Calculated properties

orthorhombic SrTcO3 was studied in r2SCAN meta-GGA, where its density equals 6.27 g/cm^3, its energy relative to competing phases equals -61 meV/atom and its crystal binding energy relative to isolated atoms equals 5.74 eV atom⁻¹.

Within DFT (PBEsol), TaW [Pm-3m] is found to have a density of 18.35 g/cm^3 and a DOS at the Fermi level of 0.74 per eV per atom.

Within r2SCAN meta-GGA, SrMnFeAs2 [P-3m1] is found to have a density of 5.24 g/cm^3, an energy relative to competing phases of 63 meV/atom and a crystal binding energy relative to isolated atoms of 3.81 eV atom⁻¹.

Zn2Co3Se5 [I-4m2] was studied in r2SCAN meta-GGA, where its density equals 5.35 g/cm^3 and its crystal binding energy relative to isolated atoms equals 3.49 eV atom⁻¹.

HfRe [Pm-3m] was studied in r2SCAN meta-GGA, where its density equals 17.45 g/cm^3, its crystal binding energy relative to isolated atoms equals 7.29 eV atom⁻¹ and its DOS at the Fermi level equals 0.66 per eV per atom.

Within r2SCAN meta-GGA, Sc2CBr [P63/mmc] is found to have a density of 4.45 g/cm^3, an energy relative to competing phases of -32 meV/atom, a crystal binding energy relative to isolated atoms of 5.43 eV atom⁻¹ and a DOS at the Fermi level of 0.57 per eV per atom.

Within r2SCAN meta-GGA, BaSrB2O5 [I4/mcm] is found to have a density of 4.76 g/cm^3, an energy relative to competing phases of 66 meV/atom and a crystal binding energy relative to isolated atoms of 6.32 eV atom⁻¹.

Within r2SCAN meta-GGA, tapiolite-(Mn) (MnTa2O6) is found to have a density of 8.05 g/cm^3 and a crystal binding energy relative to isolated atoms of 6.91 eV atom⁻¹. Experimentally, MnTa2O6 (manganotantalite, Pbcn) has a density of 8.003 g/cm³ (given as specific gravity).

full-Heusler Co2MnAl was studied in DFT (PBE), where its density equals 7.18 g/cm^3, its energy relative to competing phases equals -44 meV/atom, its crystal binding energy relative to isolated atoms equals 4.69 eV atom⁻¹ and its DOS at the Fermi level equals 0.41 per eV per atom.

Within r2SCAN meta-GGA, ThP [Fm-3m] is found to have a density of 8.64 g/cm^3, an energy relative to competing phases of -310 meV/atom, a crystal binding energy relative to isolated atoms of 6.40 eV atom⁻¹ and a DOS at the Fermi level of 0.60 per eV per atom. Experimentally, it has a density of 8.81 g/cm³ (cubic) and a cohesive energy of 1270 kJ/mol (heats of formation).

Within r2SCAN meta-GGA, BaSrAlO2(BO3) [P4bm] is found to have a density of 5.06 g/cm^3, an energy relative to competing phases of 130 meV/atom and a crystal binding energy relative to isolated atoms of 6.13 eV atom⁻¹.

Within r2SCAN meta-GGA, Ta3Ni5Si [P63/mcm] is found to have a density of 12.51 g/cm^3, an energy relative to competing phases of 51 meV/atom, a crystal binding energy relative to isolated atoms of 6.17 eV atom⁻¹ and a DOS at the Fermi level of 0.76 per eV per atom.

Within r2SCAN meta-GGA, Ca2Co15Br2 [P-3] is found to have a density of 6.02 g/cm^3, an energy relative to competing phases of 88 meV/atom, a crystal binding energy relative to isolated atoms of 4.37 eV atom⁻¹ and a DOS at the Fermi level of 0.61 per eV per atom.

Within r2SCAN meta-GGA, Rh2NiSn [Fm-3m] is found to have a density of 11.00 g/cm^3 and a crystal binding energy relative to isolated atoms of 4.97 eV atom⁻¹.

Ba2YMn3O8 [P4/mmm] was studied in r2SCAN meta-GGA, where its density equals 6.18 g/cm^3, its energy relative to competing phases equals 14 meV/atom, its crystal binding energy relative to isolated atoms equals 5.64 eV atom⁻¹ and its DOS at the Fermi level equals 0.12 per eV per atom.

brownmillerite Sr2Co2O5 [Ima2] was studied in r2SCAN meta-GGA, where its density equals 5.30 g/cm^3, its energy relative to competing phases equals 35 meV/atom, its crystal binding energy relative to isolated atoms equals 5.13 eV atom⁻¹ and its DOS at the Fermi level equals 0.19 per eV per atom.